First-principles data

tetragonal Ba2Ca2P2Se (I4/mmm) was studied in r2SCAN+rVV10, where its electron effective mass m* equals 0.38 m0.

Within r2SCAN, CuNbO3 (R-3c) is found to have an electron effective mass m* of 0.60 m0.

Within r2SCAN, 6H-carborundum is found to have an electron effective mass m* of 0.50 m0. As measured, it has an electron mass of 0.61 m_e (6H).

Within r2SCAN, tetragonal FH2RbSr (P4/mmm) is found to have an electron effective mass m* of 0.51 m0.

monoclinic Au2O11Se4 (C2/c) was studied in r2SCAN, where its electron effective mass m* equals 2.30 m0.

LiPdCrO4 (Imma) was studied in r2SCAN+U, where its electron effective mass m* equals 1.10 m0.

monoclinic C3H9ClN2O2 (P2_1) was studied in r2SCAN+rVV10, where its electron effective mass m* equals 4.30 m0.

Within r2SCAN, rhombohedral Ac2N6P2Zr (R-3m) is found to have an electron effective mass m* of 0.71 m0.